Simulation summary

compound & space group & system & theory & remark & result \\
\hline
rhombohedral RuPdSi₄ & R-3m & - & DFT-PBEsol & - & density of states within about 0.4 eV of the Fermi level 0.368 states/eV per atom \\
rock-salt ScN & Fm-3m & lithium dopant on a scandium site, 1 in 16 & DFT-r2SCAN & - & lattice constant a 4.492 Å; mean distance from the doped site to its 6 nearest neighbours 2.323 Å; change in volume per atom -0.372 % \\
rhombohedral Hf₂Se₃ & R-3 & neutral hafnium vacancy defect (site 1 of 3), 30-atom cell, Se-rich & DFT-PBEsol & - & defect formation energy -2.36 eV \\
Rh4Zn3Sb & I4/mmm & neutral Zn-on-Sb antisite, 32-atom cell, from the pure elements & PET-MAD-S 1.6 (machine-learned potential) & - & defect formation energy -0.05 eV \\
tetragonal HfCoSi(100) slab & P4/nmm & 11.1 Å film & DFT-HSE06 & - & density of states within about 0.2 eV of the Fermi level 0.335 states/eV per atom \\
PtS₂ & - & atomically thin sheet & DFT-HSE06 & - & ionization energy 7.10 eV \\
orthorhombic perovskite YScO₃(001) slab & - & 8.1 Å film & r2SCAN+D3(BJ) & - & surface energy 1.78 J/m2 \\
Nb₂Se & - & tungsten dopant on a niobium site (13-fold site) in a sheet, 1 in 16 & DFT-r2SCAN & doubtful & work function 4.00 eV \\